Calculated properties

B3LYP-D4/C-PCM gives the second intermediate in the aqueous cleavage of the Si-C bond of SiF3-CH2SiH3 (a cluster model of SiC or SiCO) by NH2O⁻ (3 further explicit waters, etchant at 1 mol/L, associative path; at this point: adduct) a length of the Si–C bond to the leaving group of 1.904 Å.
HISS predicts that interstitial P in zinc-blende GaP (F-43m) (net spin 0 μB at charge +1 and 1 μB at charge 0, in a metastable form at charge +1) has a generalized coordinate change ΔQ, charge states +1/0 of 4.71 amu^½ Å and a maximum displacement of any atom between the q = +1 and q = 0 geometries of 0.36 Å.